Calculated properties

When orthorhombic ordered Zr0.25Hf0.75O2 [No. 65] (+5.4% shear strain between [001] and [100]) is calculated with DFT (PBEsol), the electron effective mass is 0.80 m_e.
When orthorhombic ordered Sn0.125Ge0.875 [No. 38] is calculated with DFT-LDA, the volume is 25.6 Å³/atom.